DFT results

Compound & Space group & Theory & Result \\
\hline
Sc₆FeP₂ & Pmc2₁, No. 26 & r²SCAN & field gradient Vzz (Fe) 2.07 ×10²¹ V/m²; field gradient's asymmetry (Fe) 0.46 \\
LaPd₄In₈ & I4/mmm, No. 139 & r²SCAN & energy of formation -0.54 eV per atom \\